Simulation summary

amorphous 1:1:2 indium-gallium-zinc oxide, O atom (bonded to 1 In and 2 Zn; 2.64 Å from the defect) at interstitial H (charge -1; as H on metal; nearest metals Ga at 1.7 Å, In at 1.9 Å, Zn at 2.8 Å, Zn at 2.9 Å and Zn at 3.2 Å) by HSE06 on r²SCAN geometries (remark: such values missed their lab check; a learned potential made the glass; usually not the lowest form at this charge) => quadrupole coupling C_Q of ¹⁷O 4.42 MHz
bare α-Al2O3(0001), band of the Al-O stretch of O bonded to three Al and Hf (mixed with the motion of the slab's own bonds; antisymmetric Al-O stretch of O bonded to two Al and Hf; one mode per cell) at the reacting site before the step HfCl3* → HfCl2* + Cl* (earlier: HfCl4 dissociates at its bond to Cl), 1.4 nm² cell by r²SCAN+rVV10 (remark: not checked against measurements; other bonds also changed, which the equation doesn't show; less sure, as it couples to atoms that were held) => infrared intensity (per cell, field normal to the surface) 22 km/mol
ordered Mg0.75Cd0.25Te (P-43m, #215), Be at the Cd position, ordered compound, μi set to the pure elements by r²SCAN+rVV10 with HSE06 band edges (remark: not checked against measurements) => formation energy with Fermi level in mid gap 0.49 eV, most stable charge with Fermi level in mid gap 0.00 e
amorphous SiO2 on an amorphous InGaZnO4 substrate, O atom (bonded to 1 Zn at 1.98 Å and 2 In at 2.01 to 2.03 Å; 3.0 Å from the defect's centre; 1.0 Å into the amorphous InGaZnO4 from the interface) at an O vacancy (charge 0; 2.2 Å into the amorphous InGaZnO4 from the interface) in a stack by HSE06 ΔSCF (remark: atoms' shifts narrowly missed their lab check; one small model of the interface) => core-level O 1s binding-energy shift (relative to the same atom without the defect) 0.05 eV
uncharged 180° domain wall in an SnS-type monolayer of Sn2SSe (Sn and S above, Sn and Se below), starting from a between-rows wall, a two-wall supercell 10 cells long by DFT-PBEsol (remark: not checked against measurements; the wall may be at a saddle, and functionals differ widely) => wall energy (negative if stripes are preferred) 10.38 meV/Å, wall width (from the steepest gradient between rows) 9.6 Å, peak polar displacement between the walls as a share of the uniform layer's 0.94
amorphous In-Ga-Zn oxide (In:Ga:Zn = 2:1:3), O atom (bonded to 2 In and 2 Zn; 3.72 Å from the defect) at interstitial H (charge -1; as H on metal; nearest metals In at 1.8 Å, Ga at 1.9 Å, Zn at 2.5 Å, Zn at 3.2 Å and In at 3.3 Å) by HSE06 on r²SCAN geometries (remark: such values missed their lab check; a learned potential made the glass; usually not the lowest form at this charge; includes a lasting rearrangement of the glass) => quadrupole coupling C_Q of ¹⁷O -2.85 MHz
ordered Hf0.5Zr0.5O2 (Pc, #7), Ti at the Hf position neighboring Al at the Hf position, polar orthorhombic phase, Hf and Zr in alternate (001) planes, charge -2, spin 1/2, about C1 symmetry, nucleus: O with 1 Ti at 1.98 Å and 2 Zr at 2.04 to 2.16 Å, 1.98 Å from the atom with the most spin by DD-PBE0 on HSE06 geometries => isotropic ¹⁷O hyperfine coupling a 3.56 MHz, axial ¹⁷O hyperfine coupling b (A∥ = a + 2b) -0.68 MHz, quadrupole coupling eQVzz/h of ¹⁷O 1.49 MHz, net spin on the atom (in its Voronoi cell) -0.002 electrons
(101) face of α-cristobalite (SiO2) bearing 4.9 single silanols (≡Si–OH) per square nanometre, reaction O-SiH3* + tBuOH → O-SiH2(OtBu)* + H2 (co-reactant's ligand exchange; following O-H* + SiH3(NiPr2) → O-SiH3* + HNiPr2; the grafted Si is bonded to one O of the surface), calculated in a cell of 1.63 square nanometers by r²SCAN+rVV10 => highest occupied level of the slab (before the step, relative to vacuum) -8.12 eV, lowest unoccupied level of the slab (before the step, relative to vacuum) -1.52 eV, change in the cell's outward dipole (at the transition state, from the surface before the step) 0.45 e Å